DFT results

r2SCAN run on amorphous In-Ga-O with In:Ga = 1:5, O atom (bonded to 3 Ga; 3.91 Å from the defect) at an O vacancy (charge +2; the missing O was bonded to 1 In and 2 Ga; nearest metals Ga at 2.2 Å, Ga at 2.4 Å, Ga at 2.8 Å, Ga at 2.8 Å and In at 2.9 Å) (remark: not checked against measurements; a learned potential made the glass; without the cell's charged background, about 0.2 eV higher per unit of positive charge; with the core hole its sign may differ) finished: initial-state chemical shift of the O 1s binding energy from its mean in the defect-free film = -0.15 eV, O 1s binding energy shift without final-state effects, relative to the same atom in the absence of the defect = -0.03 eV
r2SCAN run on amorphous Ga-Zn-O with Ga:Zn = 2:1, O atom (neighbours Ga at 1.76 Å (which has 4 O), Ga at 1.77 Å (4 O); 3.58 Å from the defect) at an O vacancy (charge +2; the missing O was bonded to 3 Ga and 1 Zn; nearest metals Ga at 2.4 Å, Ga at 2.4 Å, Ga at 2.5 Å, Zn at 2.7 Å and Zn at 3.0 Å) (remark: not checked against measurements; a learned potential made the glass; includes a lasting rearrangement of the glass; without the cell's charged background, about 0.2 eV higher per unit of positive charge; with the core hole its sign may differ) finished: initial-state chemical shift of the O 1s binding energy from its mean in the defect-free film = -0.71 eV, O 1s binding energy shift without final-state effects, relative to the same atom in the absence of the defect = -0.92 eV